{"formula": "Ba2Hf7O16", "sg": "R-3", "xc": "r2SCAN", "total magnetic moment per atom [μ_B/atom]": 0.0}
{"formula": "orthorhombic Fe₄TbSi₂", "sg": "Pnnm", "xc": "r2SCAN", "volume [Å^3/atom]": 14}